Calculations on diffusion of the interstitial H along the coincidence interface of Al-terminated θ-CuAl2(001) with TiN(001) (matched at 1:4 surface cells, rotated by 0°, TiN strained by 0.3% and 0.3%) with PBEsol (remark: the same calculation in r2SCAN missed its lab check; an idealized interface) yield a migration barrier E_m, [010] direction of 1.10 eV, a migration barrier E_m, [-100] direction of 1.10 eV, a migration barrier along the easiest direction, referenced to bulk of 1.10 eV and a migration barrier in the easiest direction minus the bulk's, plus the segregation energy of 0.62 eV.
Calculations on an O atom (neighbours Ga at 1.88 Å (which has 4 O), Zn at 1.93 Å (4 O), Zn at 2.00 Å (4 O), In at 2.39 Å (6 O)) in amorphous phase of In-Ga-Zn-O with 4:1:1 cation stoichiometry (defect-free, melt-quenched sample 7, broadened by 1 eV, energy scale aligned to the experimental peak of ZnO) with r2SCAN with a full core hole (remark: not checked against measurements; a learned potential made the glass) yield a X-ray absorption cross-section σ at O K-edge peak 1 of 3 of 1.08 Mb, an oxygen K-edge photoabsorption cross section at peak 2 of 3 of 0.99 Mb and an O K-edge XAS peak height (absolute cross section, 3rd of 3 peaks) of 0.38 Mb.
Calculations on Ga on As's site next to interstitial H in zinc-blende GaAs (F-43m) (net spin 0 μB at charge +1 and 1 μB at charge 0) with HSE06 + one-dimensional multiphonon theory (remark: the spin is unsure; from an extrapolated curve; other routes probably dominate; depends on where the coupling is taken; such values missed their lab check badly, and real capture can be far faster) yield a direct non-radiative multiphonon capture cross-section for electrons at room temperature, defect initially in charge state +1 of 1e-19 cm², a direct non-radiative multiphonon capture cross-section for electrons at 150 K, defect initially in charge state +1 of 2.1e-21 cm², a direct non-radiative multiphonon capture cross-section for electrons at 450 K, defect initially in charge state +1 of 4.3e-19 cm², a nonradiative electron capture coefficient at room temperature, direct multiphonon emission, for a center initially in charge state +1 of 4.8e-12 cm³/s and an activation energy of the electron capture cross-section near 300 K, charge state +1 of 0.11 eV.
Calculations on W on In's site next to a vacancy of In in InGaZnO4 (P2/m) (Ga and Zn ordered in rows, charge +1, spin 1/2, on the In site with 6 O at a mean 2.19 Å and the In site with 6 O at a mean 2.19 Å, about C1 symmetry, nucleus: In with 6 O at 2.07 to 2.47 Å, 4.05 Å from the atom with the most spin) with HSE06 (remark: the isotropic part lacks core polarization) yield a Fermi contact hyperfine parameter a of ¹¹⁵In of -4.03 MHz and an axial component of the ¹¹⁵In hyperfine tensor, (A∥ − a_iso)/2 of 0.22 MHz.